Computed values

r2SCAN run on ZnRh2 (001) surface (I4/mmm), 16.4 Å thin film finished: density of states within about 0.2 eV of the Fermi energy = 1.498 states/eV per atom
PBEsol run on BiIn (101) surface (P4/nmm), 10.4 Å thin film (remark: doubtful) finished: density of states within about 0.2 eV of the Fermi energy = 0.245 states/eV per atom
r2SCAN+SOC run on RuHf2Si2 (100) surface (P4/mbm), 15.6 Å thin film finished: density of states within about 0.2 eV of the Fermi energy = 0.487 states/eV per atom
HSE06 run on Rh2In2Sn (P4/mbm) finished: density of states within about 0.2 eV of the Fermi energy = 0.357 states/eV per atom
PBEsol run on Ga2ZrHf (110) surface (I4_1md), 6.8 Å thin film finished: density of states within about 0.2 eV of the Fermi energy = 0.880 states/eV per atom
r2SCAN run on CuNiBa6 (11-20) surface (P-31c), 7.6 Å thin film finished: density of states within about 0.2 eV of the Fermi energy = 1.007 states/eV per atom
r2SCAN run on Ga2Co4Mn2C, (101) surface slab, ~8 Å thick, indexed on the ordered crystal's axes, outermost Co replaced by Fe finished: density of states within about 0.2 eV of the Fermi energy = 0.477 states/eV per atom, spin polarization P close to the Fermi level = -18.35 %, largest atomic spin magnetic moment = 3.528 μ_B
r2SCAN+D3(BJ) run on RhAg2Cl6 (R-3) finished: density of states within about 0.2 eV of the Fermi energy = 1.147 states/eV per atom
PBEsol run on Ni4Cu4Zn (I4/mmm) finished: density of states within about 0.2 eV of the Fermi energy = 0.843 states/eV per atom, Voigt–Reuss–Hill shear modulus = 75.64 GPa, Hill Young's modulus EH = 200.3 GPa, c11 = 324.2 GPa, c12 = 86.57 GPa, c13 = 159.2 GPa
HSE06 run on In3Pd4Mg2 (P-3m1) finished: density of states within about 0.2 eV of the Fermi energy = 0.311 states/eV per atom
PBEsol run on ZrTi3N4 (I4/mmm), (100) surface, 6.5 Å film finished: density of states within about 0.2 eV of the Fermi energy = 0.385 states/eV per atom
r2SCAN run on PdNiCuIn2 (P3m1), (11-20) surface, 6.4 Å film finished: density of states within about 0.2 eV of the Fermi energy = 0.569 states/eV per atom
PBEsol+SOC run on Fe4YbGe2 (100) surface (P4_2/mnm), 7.1 Å thin film (remark: 4f moments left out) finished: density of states within about 0.2 eV of the Fermi energy = 1.008 states/eV per atom, largest atomic spin magnetic moment = 2.102 μ_B, largest orbital moment magnitude on any atom = 0.069 μ_B
r2SCAN-L run on AlPd4Sc5, (101) surface slab, roughly 10 Å in thickness, corresponding to a {510} face of the cubic parent finished: density of states within about 0.2 eV of the Fermi energy = 0.771 states/eV per atom
PBEsol run on AgCa5 (101) surface (P4/mmm), 11.0 Å thin film finished: density of states within about 0.2 eV of the Fermi energy = 1.299 states/eV per atom
PBEsol run on Ga2Ag3 (0001) surface (R-3), 10.7 Å thin film finished: density of states within about 0.2 eV of the Fermi energy = 0.275 states/eV per atom